Cu1 Te2 Zn1 (I-42d) | DFT-PBE | formation energy: -0.22 eV/atom
H1 Pd3 Sc1 (Pm-3m) | r²SCAN+rVV10 | formation energy: -0.71 eV/atom